Computed values

La4PtSeS2 (P2/m), I substituting for Se, 1 in 4 by r²SCAN+SOC -> density of states within about 0.4 eV of the Fermi level 0.637 states/eV per atom
WMo2Co2 (I4mm, tetragonal), (110) face, 8.8 Å thick by mBEEF (remark: doubtful: it includes the strain energy of another functional's geometry) -> surface energy 2.9 J/m²
CoCu2Al (C2/m), (010) surface, 4.0 Å film by r²SCAN+rVV10 -> work function 4.3 eV
PbSnTe2 (R-3m), (11-20) surface, 6.7 Å film by DFT (LDA) (remark: doubtful: it includes the strain energy of another functional's geometry) -> surface energy 0.6 J/m²
Zr3O (R-3c, rhombohedral), Se_O, substitution level 1/8 by MACE-MPA-0 (machine-learned potential) -> substitution energy 4.6 eV
Sc7Rh2Se2 (Imm2, orthorhombic), (010) face, 21.0 Å thick by DFT-HSE06 -> density of states within about 0.2 eV of the Fermi level 0.493 states/eV per atom
SrMgZn2F8 (Cmmm, orthorhombic), (010) face, 3.5 Å thick by DFT-HSE06 -> electron affinity 2.6 eV
Ti2Co8CuNi (P-4m2) by DFT-r2SCAN (remark: doubtful) -> net magnetic moment 1.0 μB per atom
NbCo2Al3 (P4/mmm, tetragonal), neutral Nb_Al (8-fold site), 24-atom supercell by BLYP -> density of states within about 0.4 eV of the Fermi level 0.566 states/eV per atom
Zr2TiS4Se2 (Cm, monoclinic) by optB88-vdW (remark: doubtful) -> mean electron effective mass 0.70 electron masses
Ti2Cr2AlC3 MAX phase, Hf_Ti, 25% Hf substitution by BLYP -> density of states within about 0.4 eV of the Fermi level 0.567 states/eV per atom, spin polarisation near the Fermi level 24.09 %, net spin moment of the cell 4.213 μB, largest spin moment on one atom 1.124 μB
RuSn2 (I4/mcm, tetragonal), (100) face, 9.5 Å thick by PET-MAD-S 1.6 (machine-learned potential) -> surface energy 1.1 J/m²
Nb6VAl (Pm-3, cubic), Hf_V, substitution level 1/4 by r²SCAN+rVV10 -> density of states within about 0.4 eV of the Fermi level 0.990 states/eV per atom
SnHgS2 (P-3m1, trigonal) by PET-OMAD-S (machine-learned potential) -> bulk modulus 26 GPa
CaIr2O6 (P-31m, trigonal) by MACE-MPA-0 (machine-learned potential) -> formation energy -1.4 eV per atom
V2NiCu (P4/mmm), (110) surface, 3.5 Å film by DFT-HSE06 -> work function 4.0 eV
Mg2Zn3SSe4 (P1) by PET-MAD-S 1.6 (machine-learned potential) -> formation energy -1.1 eV per atom
Ni7Ge (Fm-3m, cubic), Si_Ge, substitution level 1/4 by DFT-PBEsol (remark: doubtful: two programs disagree under PBEsol) -> net spin moment of the cell 9.551 μB
Au2Ag3Zn6, film, in (001) orientation,, ca. 10 Å thick, in the ordered crystal's own setting, outermost Au sites occupied by Hg by DFT-r2SCAN -> work function 4.4 eV
HfTa3WC5 (I4mm, tetragonal) by PET-OMat-S (machine-learned potential) (remark: without LO-TO splitting) -> highest zone-center phonon frequency 646 cm⁻¹
NbWMoS6 (P3m1), neutral S-on-W antisite, 36-atom cell by HSE12 -> density of states within about 0.4 eV of the Fermi level 0.269 states/eV per atom
La4Pt3Au (Pmm2, orthorhombic), neutral Pt_La (next to 7 Pt), 32-atom supercell by DFT-PBEsol -> density of states within about 0.4 eV of the Fermi level 0.702 states/eV per atom
PdAgF6 (P-1, triclinic), Cl_F (site 1 of 6), substitution level 1/36 by SevenNet-0 (machine-learned potential) (remark: doubtful) -> substitution energy 1.2 eV
ScHf3Al8 (P3m1, trigonal), Sn_Al (site 3 of 4), substitution level 1/24 by DFT (LDA) (remark: doubtful: it includes the strain energy of another functional's geometry) -> substitution energy 0.8 eV
Ti3Sb (I4/mcm, tetragonal) by DFT-HSE06 -> computed band gap 0.0 eV [measured: Ti3Sb (phase not stated): band gap = 0 eV (a metal, no gap)]
half-Heusler ZrPdGe (F-43m), Hf substituting for Zr, 1 in 8 by DFT-HSE06 -> computed widest gap near the Fermi level 0.873 eV, computed gap between filled and empty levels 0.873 eV
YB2C2 (I4/mcm, tetragonal), Sr_Y, substitution level 1/8 by MACE-MPA-0 (machine-learned potential) -> substitution energy 1.3 eV
CdZn5Te6 (R3, rhombohedral), neutral V_Te (site 1 of 4), 24-atom simulation cell, with respect to the elemental phases by PET-MAD-S 1.6 (machine-learned potential) -> formation energy 3.0 eV
Mg2RuPt9 (P4/mmm, tetragonal), neutral B_i, 24-atom simulation cell, with respect to the elemental phases by PET-OMAD-S (machine-learned potential) -> formation energy 0.3 eV
Sc2AgGa2 (C2/m, monoclinic) by rMS-RPBEl (remark: doubtful: it includes the strain energy of another functional's geometry) -> formation energy -0.6 eV per atom
Sr4Ca3Zn2 (C2/m, monoclinic), (010) face, 8.5 Å thick by DFT-r2SCAN -> density of states within about 0.2 eV of the Fermi level 1.182 states/eV per atom
antarcticite (CaH12O6Cl2), N_O (3-fold site), substitution level 1/12 by DFT-HSE06 (remark: doubtful: the result may have an error that comes from the set-up or the analysis) -> largest spin moment on one atom 0.314 μB